First-principles data

| compound | space group | theory | density of states within about 0.4 eV of the Fermi level [states/eV per atom] |
|---|---|---|---|
| ordered PtSSe0.75Te0.25 | P3m1, No. 156 | PBE | 0.544 |
| PtIr7Ge7Si | Cm, No. 8 | LDA | 0.376 |